Simulation summary

Q: What does optB88-vdW//r2SCAN+rVV10 give for the reaction Al(iBu)3 → Al(iBu)2* + iBu* (Al(iBu)3 = triisobutylaluminium) at a full inhibitor layer of aniline (bound by aniline → C6H6N* + ½ H2; 5.4 per nm²), less one molecule per cell, on bare Cu(111) surface (1.48 nm² of surface per supercell) (remark: not checked against measurements; a surface atom is drawn up, over an unknown barrier; from a constrained structure, not a true saddle)?
A: The ΔE‡ relative to the separated reactants is 1.29 eV, the activation barrier from the adsorbed state is 2.25 eV and the shift of the transition-state energy by the inhibitor, inhibited less uninhibited surface, each at its best site is 2.61 eV.

Task: estimate the transition-state theory on optB88-vdW//r2SCAN+rVV10 result for the reaction O-H* + Mo(NMe2)4 → O-Mo(NMe2)3* + HNMe2 (Mo(NMe2)4 = tetrakis(dimethylamido)molybdenum) on OH-terminated amorphous HfO2 (6.7 OH nm⁻²) (1.19 nm² supercell, gas pressure 10 Pa) (remark: r2SCAN+rVV10 missed its lab check on sticking probabilities; a spin crossing wasn't calculated; its electronic state is in doubt; one patch of a glass that a learned potential made; the path was followed in a higher electronic state).
Answer: log10 of the reverse rate constant in s⁻¹ at 250 °C 5.4 and base-10 logarithm of the reactive sticking coefficient, 250 °C -0.1

Q: What does transition-state theory on r2SCAN+rVV10 give for tricarbonyl(trimethylenemethane)ruthenium adsorbed on a full inhibitor layer of aniline (bound by aniline → aniline*; 0.9 per nm²) on amorphous Al2O3 bearing 7.2 fluorine atoms per square nanometer (1.11 nm² of surface per supercell) (remark: not checked against measurements; one patch of a glass that a learned potential made; the slab has a lower form; with estimated vibrations)?
A: The Arrhenius Ea for molecular desorption at 250 °C is 0.63 eV, the log10(A_des / s⁻¹) for molecular desorption at 250 °C is 17.6, the log10 of the molecular desorption rate constant in s⁻¹ at 150 °C is 10.1, the log10 of the molecular desorption rate constant in s⁻¹ at 250 °C is 11.5 and the log10 of the molecular desorption rate constant in s⁻¹ at 350 °C is 12.5.

Q: What does transition-state theory on r2SCAN+rVV10 give for the reaction Hf(NMe2)4 → C8H23HfN4* + H* (by C-H scission; Hf(NMe2)4 = tetrakis(dimethylamido)hafnium) at a full inhibitor layer of butanethiol (bound by BuSH → C4H9S* + H*; 3.6 per nm²) on unpassivated (111)-oriented CoSi2 with a terminal Si-Co-Si trilayer (1.10 nm² supercell, gas pressure 10 Pa) (remark: not checked against measurements; a product has no bond to the surface, and might desorb; from a constrained structure, not a true saddle; with estimated vibrations)?
A: The log10 of the reverse rate constant in s⁻¹ at 250 °C is 7.4.

Task: estimate the r2SCAN+rVV10 result for the reaction O-H* + Hf(NMe2)4 → O-Hf(NMe2)3* + HNMe2 (Hf(NMe2)4 = tetrakis(dimethylamido)hafnium) at a full inhibitor layer of octylphosphonic acid (bound by OctPO3H2 + OH* → PC8H18O3* + H2O; 4.1 per nm²), less one molecule per cell, on OH-terminated amorphous SiO2 (4.1 OH nm⁻²) (1.45 nm² of surface per supercell) (remark: an unconfirmed saddle; one patch of a glass that a learned potential made; the reference layer relaxed to a lower form; the slab has a lower form).
Answer: Bader charge of the reacting O atom at the transition state -1.55 e, Bader charge of the reacting H atom at the transition state 0.59 e, Bader charge of the reacting Hf atom at the transition state 2.46 e and Bader charge of the reacting N atom at the transition state -1.23 e

Q: What does r2SCAN+rVV10 give for Co(CO)3(NO) adsorbed on bare (100) face of TiN (1.16 nm² of surface per supercell) (remark: its electronic state is in doubt; the adsorbed molecule has a nearly broken bond)?
A: The adsorption-induced dipole moment per cell, positive if its positive end points away from the surface is -1.14 e Å, the change in work function upon adsorption is 1.73 eV, the ΔE_ZPE of adsorption is -0.01 eV and the harmonic ΔS of adsorption at 250 °C and 1 bar is -232 J/(mol K).

Q: What does rev-vdW-DF2//r2SCAN+rVV10 give for the reaction Ru(cymene)(chd) → Ru(cymene)* + chd* (Ru(cymene)(chd) = (1,3-cyclohexadiene)(p-cymene)ruthenium) on bare Mo(110) surface (1.12 nm² of surface per supercell) (remark: r2SCAN+rVV10 missed its lab check on barriers; a higher saddle may lie on the way; crowded by its periodic images)?
A: The ΔE‡ relative to the separated reactants is -2.89 eV.

Q: What does transition-state theory on rev-vdW-DF2//r2SCAN+rVV10 give for the reaction Hf(NMe2)4 → C8H23HfN4* + H* (by C-H scission, on the surface's metal atoms; Hf(NMe2)4 = tetrakis(dimethylamido)hafnium) at a full inhibitor layer of (dimethylamino)trimethylsilane (bound by SiMe3(NMe2) → SiC3H9* + C2H6N*; 1.1 per nm²) on (2×2)-O/Ru(0001) with 1/4 ML of O at hcp sites (1.76 nm² supercell, gas pressure 10 Pa) (remark: not checked against measurements; assumes that the H is carried off; the inhibitors move aside, over an unknown barrier; with estimated vibrations)?
A: The log10 of net reaction events per site per second at 150 °C, disregarding competing reactions is -7.5, the log10 of net reaction events per site per second at 250 °C, disregarding competing reactions is -7.1 and the log10 of net reaction events per site per second at 350 °C, disregarding competing reactions is -6.9.